Simulation summary

1. Mo(110) (bare) against a-Si₃N₄ terminated by NH₂ at 4.3 per nm² and NH at 4.3 per nm², initial uptake of tricarbonyl(cycloheptatriene)molybdenum after the inhibitor ethanol (100 Pa; a layer with a one-molecule gap in each cell wherever it stays), precursor at 10 Pa: transition-state theory on rev-vdW-DF2//r2SCAN+rVV10 (no better than guessing on published processes) (remark: this method missed its lab check on sticking probabilities; first steps on ideal surfaces, not a film's selectivity; one patch of a glass that a learned potential made; the slab has a lower form; this approach missed its lab check on selectivity; uptake on Mo(110) is rough; uptake on Si3N4 is rough) log10 of the Mo(110)/Si₃N₄ uptake rate ratio at 150 °C -2.5, log10 of the Mo(110)/Si₃N₄ uptake rate ratio at 250 °C -2.5, log10 of the Mo(110)/Si₃N₄ uptake rate ratio at 350 °C -2.5
2. α-cristobalite SiO₂(101) surface with 4.9 single silanol groups per nm², surface O atom (bonded to Si, and to Si of the adsorbate; 0.1 Å above the adsorbate-free surface's top heavy atom) beside the adsorbed product of the step O-SiH2(NEt2)* → O-SiH2(NHEt)* + CH2=CH2 (earlier: SiH2(NEt2)2 binds at O-H and loses NEt2 as HNEt2), coverage 0.61 per nm²: r2SCAN ΔSCF on r2SCAN+rVV10 geometries (remark: its lab check passed, but had no case like this; the product may have lower forms) O 1s BE (vs. E_vac of the adsorbate-free surface, one-point calibration to experiment) 538.00 eV, XPS chemical shift of O 1s from the substrate component 0.03 eV, initial-state part of BE(O 1s) − BE(substrate O 1s) -0.04 eV, relaxation contribution to the O 1s chemical shift with respect to the substrate peak 0.07 eV